Simulation summary

r²SCAN+U+rVV10 run on Mn2RhI6 (C2/m) finished: effective hole mass parallel to b = 0.40 m_e, hole effective mass mh* at 21° to the [101] axis = 22 m_e
r²SCAN+rVV10 run on C11H10Cl2N2NiO (P-1) finished: hole effective mass mh* at 9° to the [1−10] axis = 2.1 m_e, effective hole mass along a direction tilted 17° from the normal to the a–b plane = 3.9 m_e, hole effective mass mh* at 13° to the [111] axis = 14 m_e
r²SCAN run on Ag2TeS3 (Cc) finished: effective hole mass parallel to b = 1.4 m_e, hole effective mass along the a axis = 1.4 m_e, hole effective mass perpendicular to the ab plane = 5.0 m_e
r²SCAN+rVV10 run on 1T-HfSe2 (P-3m1) finished: effective hole mass parallel to the ab plane = 0.70 m_e, hole effective mass along the c axis = 0.33 m_e
r²SCAN run on Ba2Al3O6F (P-1) finished: effective hole mass parallel to b = 6.2 m_e, effective hole mass along a direction tilted 4° from the normal to the a–b plane = 7.1 m_e, hole effective mass at 14° from the a axis = 16 m_e
r²SCAN+rVV10 run on C10H12Cl2N2Si (C2/c) finished: m*h (∥ [101]) = 8.7 m_e
r²SCAN+rVV10 run on KTlCuBr4 (P21/m) finished: hole effective mass at 3° from the a axis = 2.5 m_e, effective hole mass along a direction tilted 3° from the normal to the a–b plane = 2.8 m_e, effective hole mass parallel to b = 7.5 m_e
r²SCAN+rVV10 run on Na2SrPuBr8 (P2/m) finished: hole effective mass mh* at 11° to the [101] axis = 2.4 m_e, hole effective mass mh* at 10° to the [10−1] axis = 14 m_e
r²SCAN+rVV10 run on NaCu2AuCl8 (P2/m) finished: hole effective mass at 24° from the a axis = 8.5 m_e, effective hole mass parallel to b = 9.2 m_e, hole effective mass mh* at 16° to the [101] axis = 22 m_e
r²SCAN run on Rb2AlH5 (P4/mmm) finished: effective hole mass parallel to the ab plane = 1.0 m_e, hole effective mass along the c axis = 1.5 m_e
r²SCAN run on KNd(SO4)2 (P-1) finished: hole effective mass at 11° from the a axis = 5.1 m_e, hole effective mass mh* at 14° to the [01−1] axis = 33 m_e
r²SCAN run on AgPtAsS2 (Cmc21) finished: hole effective mass along the a axis = 0.29 m_e, effective hole mass parallel to b = 0.81 m_e, hole effective mass along the c axis = 1.2 m_e